Simulation summary

hexagonal SnMn3 in P6_3/mmc, hexagonal, at p = 2 GPa / r²SCAN (remark: doubtful) / orbital magnetic moment μL of the most magnetic species 0.007 μB
cubic CoMn in Pm-3m, cubic, +4.5% axial strain in the [001] direction / LDA / orbital magnetic moment μL of the most magnetic species 0.031 μB / E(ε) − E(0) 13.42 meV atom⁻¹ / uniaxial normal stress (compression negative) 8.653 GPa
tetragonal NiCo2Fe in P4/mmm, tetragonal / GGA-PBEsol / orbital magnetic moment μL of the most magnetic species 0.045 μB